PET-MAD-S 1.6 (machine-learned potential) gives Ta4Nb5Rh in P4/mmm, tetragonal (remark: without LO-TO splitting) a top zone-centre optical mode of 211 1/cm. PBEsol gives HfAgGe2 in P4/nmm, tetragonal (remark: without LO-TO splitting) a top zone-centre optical mode of 213 1/cm. MACE-MPA-0 (machine-learned potential) gives Ni2SnAs in Pmmn, orthorhombic (remark: without LO-TO splitting) a top zone-centre optical mode of 274 1/cm. PET-OMAD-S (machine-learned potential) gives SnHgS2 in P-3m1, trigonal (remark: without LO-TO splitting) a top zone-centre optical mode of 337 1/cm. PBEsol predicts that HfTaC2 in P4/nmm (remark: without LO-TO splitting) has a top zone-centre optical mode of 628 1/cm. PBEsol predicts that NiBiTe in Pmn2_1, orthorhombic (remark: without LO-TO splitting) has a top zone-centre optical mode of 210 1/cm. MACE-MPA-0 (machine-learned potential) predicts that SrScAs in I4/mmm, tetragonal (remark: without LO-TO splitting) has a top zone-centre optical mode of 172 1/cm. PET-OMAD-S (machine-learned potential) predicts that Ca2PdAl3 in P63/mmc (remark: without LO-TO splitting) has a top zone-centre optical mode of 345 1/cm. PET-OMat-S+D3(BJ) (machine-learned potential) predicts that ordered Mg0.5Hg0.25Zn0.25Se in I-42m, tetragonal (remark: without LO-TO splitting) has a top zone-centre optical mode of 289 1/cm. PBEsol gives CaAu2AgZn2 in P-3m1, trigonal (remark: without LO-TO splitting) a top zone-centre optical mode of 199 1/cm. Stillinger-Weber (force field) gives CdHg2SSe2 in Cmc2_1, orthorhombic (remark: without LO-TO splitting) a top zone-centre optical mode of 352 1/cm. PET-OMAD-S (machine-learned potential) gives Mo3N2 in R-3c, rhombohedral (remark: without LO-TO splitting) a top zone-centre optical mode of 635 1/cm. PBEsol predicts that Cs2TlAs in Amm2, orthorhombic (remark: without LO-TO splitting) has a top zone-centre optical mode of 153 1/cm. rVV10 predicts that In2Ga4Te3S3 in Cm, monoclinic (remark: without LO-TO splitting) has a top zone-centre optical mode of 302 1/cm. PBEsol predicts that TaRhAl2 in P4/mmm (remark: without LO-TO splitting) has a top zone-centre optical mode of 381 1/cm. PBEsol predicts that ordered ZnSn0.5Si0.5N2 in Pmn2_1, orthorhombic (remark: without LO-TO splitting) has a top zone-centre optical mode of 819 1/cm.